First-principles data

According to ωB97M-V/SMD//B3LYP-D4, the second transition state in the aqueous oxidation of the Ge-Ge bond of Ge(GeH3)2(OH)-GeH3 (a cluster model of germanium) by H2O2 with F⁻ (3 further explicit waters, etchant at 1 mol/L, its parts already together, multistep oxidation; at this point: Ge-O forms, Ge-Ge breaks, O-O breaks and H transfer) has a Ge-Ge Wiberg bond order (bond to the leaving group) of 0.65, an intrinsic atomic orbital charge on the central Ge of 0.66 e and an intrinsic atomic orbital charge on the leaving Ge of 0.16 e.